formula; space group; case; theory; remark; result
MoYRa₂O₆; Fm3̄m; -; PET-MAD-S 1.6 (machine-learned potential); -; "vL (polycrystal) 5.062 km s⁻¹; polycrystalline shear wave velocity 2.828 km s⁻¹; elastic Debye temperature θD 377.1 K"
Fe3Co3Ni2; R-3m; -; MACE-MPA-0 (machine-learned potential); -; "C44 39.74 GPa; Hill-averaged Poisson ratio 0.373"
AlBaAs₂O₈; P3̄m1; -; r2SCAN; -; "density 4.136 g/cm^3; ⟨dNN⟩ 1.791 angstrom; lattice parameter along the a axis 5.310 angstrom; cell length c 7.268 angstrom"
(101̄0)-oriented Pd₂PtY₃Mg₃ surface; P6̄2m; 19.0 Å thick film; LDA; doubtful: it includes the strain energy of another functional's geometry; surface energy σ 1.30 J m-2
WTa; Fd3̄m; -; r2SCAN+SOC; -; formation energy per atom -0.06 eV/atom
(110)-oriented GaInLa₂ surface; P4/mmm; 10.7 Å thick film; PBEsol+D3(BJ); -; WF 2.97 eV
Ga₂In₃As₃Sb₂; I4̄m2; point defect V_In⁰ (next to 4 As), supercell size: 30 atoms; r2SCAN; -; "average outward displacement of the defect's nearest neighbors -0.259 angstrom; largest displacement magnitude among host-lattice atoms 0.261 angstrom"
La4PdZn; P4/mcc; (101) surface, 4.7 Å film; WC; -; density of states within about 0.2 eV of the Fermi energy 1.376 states/eV per atom